Computed values

Formula & Case & Functional & Length of the shortest adsorbate-to-surface Hf-Cl bond [Å] & Length of the shortest adsorbate-to-surface Cl-Ti bond [Å] & Length of the shortest adsorbate-to-surface Hf-O bond [Å] & Maximum change in Hf–Cl bond length upon adsorption [Å] \\
\hline
HfCl$_{4}$ on chlorinated rutile TiO$_{2}$(110) (2.6 terminal Cl and 2.6 bridging Cl per nm²) & coverage 0.87 per nm², intact & r2SCAN+rVV10 & 2.83 & 2.38 & 2.17 & 0.379 \\